Simulation summary

DFT (PBEsol) gives Ni3Cu2Ga [P-3m1] a lattice constant a of 3.971 Å and a lattice constant c of 4.872 Å.

MACE-MPA-0 (machine-learned potential) predicts that a (001) slab of AuBa2O4 [I4/mmm] (film 12.9 angstroms in thickness) has a surface energy of 0.47 J/m².